{"formula": "Ga2AlN3", "sg": "Cm, No. 8", "xc": "PBE", "d_min(Al–first shell) [angstrom]": 1.899, "distance from Al to its farthest first-shell neighbor [angstrom]": 1.924}
{"formula": "Al13Os4", "sg": "C2/m, No. 12", "xc": "PBEsol", "d_min(Al–first shell) [angstrom]": 2.466, "distance from Al to its farthest first-shell neighbor [angstrom]": 3.311}
{"formula": "GaAlAs2", "sg": "Cm, No. 8", "xc": "r2SCAN", "d_min(Al–first shell) [angstrom]": 2.449, "distance from Al to its farthest first-shell neighbor [angstrom]": 2.465}
{"formula": "Ga3AlP3As", "sg": "Cm", "xc": "PBE", "d_min(Al–first shell) [angstrom]": 2.378, "distance from Al to its farthest first-shell neighbor [angstrom]": 2.460}
{"formula": "CdAl2Se2Te2", "sg": "C2", "xc": "PBEsol", "d_min(Al–first shell) [angstrom]": 2.418, "distance from Al to its farthest first-shell neighbor [angstrom]": 2.626}
{"formula": "In4Al2N3P3", "sg": "Cm, No. 8", "xc": "PBE", "d_min(Al–first shell) [angstrom]": 1.883, "distance from Al to its farthest first-shell neighbor [angstrom]": 1.995}
{"formula": "Nb4AlN5", "sg": "C2/m", "xc": "r2SCAN", "d_min(Al–first shell) [angstrom]": 1.938, "distance from Al to its farthest first-shell neighbor [angstrom]": 2.108}
{"formula": "GaAl3N4", "sg": "Cm, No. 8", "xc": "PBEsol", "d_min(Al–first shell) [angstrom]": 1.885, "distance from Al to its farthest first-shell neighbor [angstrom]": 1.911}